Computed values

PBEsol predicts that NaSc2BiO6 in R3 has a conduction-band effective mass of 0.65 m0.

r2SCAN+rVV10 gives ClRhTe in C2/m, monoclinic (applied [001]–[010] shear of +1.2%) (remark: doubtful) a conduction-band effective mass of 0.47 m0.

r2SCAN+D3(BJ) gives O<sub>4</sub>STe in C2/c, monoclinic (under 8 GPa pressure) a conduction-band effective mass of 0.94 m0.

HSE06 gives Si2CN4 in Aea2 (-1.5% biaxial strain in the (010) plane) a conduction-band effective mass of 1.01 m0.

BEEF-vdW gives MgPb<sub>4</sub>SSe<sub>4</sub> in I4/m, tetragonal (under 3 GPa pressure) a conduction-band effective mass of 0.22 m0.

r2SCAN predicts that Ge<sub>4</sub>Se<sub>3</sub>Sn<sub>2</sub>Te<sub>3</sub> in C2/m, monoclinic (remark: doubtful: the gap is so narrow that the bands may be inverted) has a conduction-band effective mass of 0.09 m0.

r2SCAN+rVV10+SOC predicts that C<sub>8</sub>H<sub>8</sub>Cl<sub>4</sub> in P2<sub>1</sub>/c, monoclinic has a conduction-band effective mass of 2.39 m0.

MGGAC predicts that CdPb4Te2Se3 in Cm has a conduction-band effective mass of 0.26 m0.

HSE06 predicts that AsCaPRb<sub>2</sub>Sr in Pm, monoclinic (under uniaxial strain of +3% in the [100] direction, other dimensions fixed) has a conduction-band effective mass of 0.24 m0.

SOGGA predicts that As<sub>4</sub>N<sub>3</sub>NaO<sub>6</sub> in P6/mmm, hexagonal has a conduction-band effective mass of 0.41 m0.

r2SCAN predicts that Cd<sub>2</sub>MgTe<sub>4</sub>Zn in R3m, rhombohedral (under biaxial strain of -0.75% in the (0001) plane) has a conduction-band effective mass of 0.13 m0.

rVV10 gives C<sub>7</sub>H<sub>11</sub>NO<sub>5</sub> in P-1, triclinic (under uniaxial strain of +2% in the [010] direction, other dimensions fixed) (remark: doubtful) a conduction-band effective mass of 7.27 m0.